Calculated properties

We ran HSE06+D3(BJ) on I incorporated on the Te sublattice in HfSTe (space group P3̄m1) (site fraction 1/8) and found that its density of states within about 0.4 eV of the Fermi level is 0.248 states/eV per atom. We ran HSE12s on Zn substituting for Al in Ca2Rh3Al (space group R-3m) (1 in 4) and found that its density of states within about 0.4 eV of the Fermi level is 0.395 states/eV per atom. When a neutral N interstitial in NbCuAl2 (space group P4/mmm) (32-atom cell) is calculated with GGA-PBEsol, the density of states within about 0.4 eV of the Fermi level is 0.311 states/eV per atom. We ran LDA on Ge substituting for Al (2-fold site) in RhAl5 (space group I4/mcm) (1 in 20) and found that its density of states within about 0.4 eV of the Fermi level is 0.300 states/eV per atom.